| compound | space group | functional | calculated maximum gap around the Fermi energy [eV] | calculated E_gap (HOMO-LUMO) [eV] |
|---|---|---|---|---|
| In2GaAlAs4 | P-4m2 | HSE06 hybrid DFT | 1.036 | 1.036 |